Calculated properties

r2SCAN with semicore states predicts that an O atom (bonded to 3 Ga at 1.81 to 1.91 Å) in amorphous indium gallium oxide with an atomic In:Ga ratio of 1:2 (defect-free, quenched sample 7) (remark: such values missed their lab check; a learned potential made the glass) has a C_Q (e²qQ/h) of ¹⁷O of 4.76 MHz.
HSE06 on r2SCAN geometries predicts that an O atom (bonded to 4 Zn; 3.84 Å from the defect) at interstitial H (charge -1; as H on metal; nearest metals In at 1.8 Å, Zn at 2.7 Å, In at 2.8 Å, Zn at 2.9 Å and Zn at 2.9 Å) in amorphous indium zinc oxide with an atomic In:Zn ratio of 1:5 (remark: such values missed their lab check; a learned potential made the glass; usually not the lowest form at this charge; includes a lasting rearrangement of the glass) has a C_Q (e²qQ/h) of ¹⁷O of 2.84 MHz.
LAK on r2SCAN geometries predicts that an O atom (bonded to 1 In and 3 Zn; 3.91 Å from the defect) at interstitial H (charge -1; as a hydroxyl; nearest metals Zn at 2.3 Å, In at 2.4 Å, Zn at 2.5 Å, Zn at 2.6 Å and In at 3.1 Å) in amorphous indium zinc oxide with an atomic In:Zn ratio of 1:2 (remark: such values missed their lab check; a learned potential made the glass; it may ionize in a larger cell; metals trap two of the electrons, and in HSE06 such forms are almost never as stable as charge +1; includes a lasting rearrangement of the glass; the sign means little, as η is near 1) has a C_Q (e²qQ/h) of ¹⁷O of -2.31 MHz.
LAK on r2SCAN geometries predicts that an O atom (bonded to 1 In, 1 Ga and 1 Zn; 3.59 Å from the defect) at an O vacancy (charge 0; the missing O was bonded to 1 Ga and 3 Zn; nearest metals Zn at 1.6 Å, Ga at 1.7 Å, Zn at 2.3 Å, Zn at 2.5 Å and In at 3.2 Å) in amorphous In-Ga-Zn oxide (In:Ga:Zn = 3:2:1) (remark: such values missed their lab check; a learned potential made the glass) has a C_Q (e²qQ/h) of ¹⁷O of 4.93 MHz.
r2SCAN with semicore states predicts that an O atom (bonded to 2 In and 1 Zn at 1.86 to 2.09 Å) in amorphous indium zinc oxide with an atomic In:Zn ratio of 2:1 (defect-free, quenched sample 6) (remark: such values missed their lab check; a learned potential made the glass) has a C_Q (e²qQ/h) of ¹⁷O of 3.91 MHz.
HSE06 on r2SCAN geometries gives an O atom (neighbours Ga at 1.89 Å (which has 4 O), Ga at 1.93 Å (4 O), Ga at 1.98 Å (4 O); 2.02 Å from the defect) at an O vacancy (charge +2; the missing O was bonded to 3 Ga; nearest metals Ga at 2.3 Å, Ga at 2.3 Å, Ga at 2.5 Å, Ga at 3.1 Å and Ga at 3.1 Å) in amorphous Ga2O3 (remark: such values missed their lab check; a learned potential made the glass) a C_Q (e²qQ/h) of ¹⁷O of 5.34 MHz and a quadrupole asymmetry parameter η of 0.61.
LAK on r2SCAN geometries predicts that an O atom (bonded to 1 Ga and 2 Zn; 3.89 Å from the defect) at an O vacancy holding two H (charge +2; as one H on metal and a hydroxyl; the missing O was bonded to 2 Ga and 1 Zn; nearest metals Ga at 1.9 Å, Ga at 1.9 Å, Ga at 3.5 Å, Zn at 3.8 Å and Ga at 3.8 Å) in amorphous gallium zinc oxide with an atomic Ga:Zn ratio of 1:1 (remark: such values missed their lab check; a learned potential made the glass; includes a lasting rearrangement of the glass) has a C_Q (e²qQ/h) of ¹⁷O of 5.34 MHz.
HSE06 on r2SCAN geometries gives an O atom (bonded to 1 In and 2 Ga; 2.75 Å from the defect) at interstitial H (charge +1; as a hydroxyl; nearest metals Ga at 2.4 Å, Ga at 2.4 Å, In at 2.8 Å, In at 2.9 Å and Ga at 3.0 Å) in amorphous indium gallium oxide with an atomic In:Ga ratio of 1:1 (remark: such values missed their lab check; a learned potential made the glass; includes a lasting rearrangement of the glass) a C_Q (e²qQ/h) of ¹⁷O of 5.75 MHz.
r2SCAN with semicore states gives an O atom (bonded to 4 In at 2.06 to 2.58 Å) in amorphous multicomponent oxide with In, Ga and Zn cations in a mole ratio of 10:1:1 (defect-free, quenched sample 5) (remark: such values missed their lab check; a learned potential made the glass) a C_Q (e²qQ/h) of ¹⁷O of -1.32 MHz.
LAK on r2SCAN geometries predicts that an O atom (bonded to 3 In; 3.12 Å from the defect) at an O vacancy holding one H (charge -1; as H on metal; the missing O was bonded to 4 In; nearest metals In at 2.0 Å, In at 2.3 Å, In at 2.3 Å, In at 2.3 Å and In at 3.6 Å) in amorphous indium gallium oxide with an atomic In:Ga ratio of 3:1 (remark: such values missed their lab check; a learned potential made the glass; it may ionize in a larger cell; metals trap two of the electrons, and in HSE06 such forms are almost never as stable as charge +1) has a C_Q (e²qQ/h) of ¹⁷O of 4.25 MHz.
HSE06 on r2SCAN geometries predicts that an O atom (bonded to 1 In and 3 Zn; 2.78 Å from the defect) at an O vacancy (charge 0; the missing O was bonded to 2 In and 1 Zn; nearest metals In at 2.0 Å, In at 2.1 Å, Zn at 2.6 Å, Zn at 2.8 Å and Zn at 3.4 Å) in amorphous indium zinc oxide with an atomic In:Zn ratio of 1:3 (remark: such values missed their lab check; a learned potential made the glass; it may ionize in a larger cell) has a C_Q (e²qQ/h) of ¹⁷O of -2.40 MHz.
HSE06 on r2SCAN geometries gives an O atom (bonded to 1 In and 2 Ga; 3.09 Å from the defect) at interstitial H (charge +1; as a hydroxyl; nearest metals Ga at 2.5 Å, In at 2.6 Å, Ga at 2.7 Å, In at 2.9 Å and Ga at 2.9 Å) in amorphous In-Ga-Zn oxide (In:Ga:Zn = 2:3:1) (remark: such values missed their lab check; a learned potential made the glass) a C_Q (e²qQ/h) of ¹⁷O of 5.83 MHz.
HSE06 on r2SCAN geometries gives an O atom (bonded to 3 Ga; 2.81 Å from the defect) at an O vacancy holding two H (charge +2; as one H on metal and a hydroxyl; the missing O was bonded to 3 Ga; nearest metals Ga at 1.9 Å, Ga at 1.9 Å, Ga at 3.1 Å, Ga at 3.8 Å and Ga at 3.9 Å) in amorphous indium gallium oxide with an atomic In:Ga ratio of 1:5 (remark: such values missed their lab check; a learned potential made the glass) a C_Q (e²qQ/h) of ¹⁷O of 6.27 MHz.
LAK on r2SCAN geometries predicts that an O atom (bonded to 3 In; 2.57 Å from the defect) at an O vacancy holding one H (charge -1; as H on metal; the missing O was bonded to 3 In; nearest metals In at 1.7 Å, In at 2.0 Å, In at 2.3 Å, In at 2.9 Å and Zn at 3.4 Å) in amorphous indium zinc oxide with an atomic In:Zn ratio of 5:1 (remark: such values missed their lab check; a learned potential made the glass; the structure isn't a minimum in HSE06; it may ionize in a larger cell; metals trap two of the electrons, and in HSE06 such forms are almost never as stable as charge +1) has a C_Q (e²qQ/h) of ¹⁷O of 5.66 MHz.
r2SCAN meta-GGA gives an O atom (bonded to 1 In and 2 Ga; 3.74 Å from the defect) at interstitial H (charge +1; as a hydroxyl; nearest metals Ga at 2.3 Å, Zn at 2.4 Å, Zn at 2.5 Å, Zn at 2.5 Å and Ga at 2.9 Å) in a-InGaZnO4 (low density, 5.53 g/cc) (remark: such values missed their lab check; a learned potential made the glass) a C_Q (e²qQ/h) of ¹⁷O of 5.23 MHz and a quadrupole asymmetry parameter η of 0.60.
r2SCAN meta-GGA predicts that an O atom (bonded to 2 Ga and 1 Zn; 2.72 Å from the defect) at interstitial H (charge +1; as a hydroxyl; nearest metals Ga at 2.4 Å, Zn at 2.4 Å, Ga at 2.6 Å, Ga at 3.1 Å and Ga at 3.3 Å) in amorphous gallium zinc oxide with an atomic Ga:Zn ratio of 2:1 (remark: such values missed their lab check; a learned potential made the glass) has a C_Q (e²qQ/h) of ¹⁷O of 5.35 MHz and a quadrupole asymmetry parameter η of 0.45.